{"formula": "amorphous InGaZnO4 (cooled at 270 K/ps)", "case": "In atom (bonded to 5 O at 2.08 to 2.21 Å), defect-free, quenched sample 1", "xc": "r²SCAN with semicore states", "remark": "such values missed their lab check, which had only other elements; a learned potential made the glass", "quadrupole coupling C_Q of ¹¹⁵In [MHz]": 207}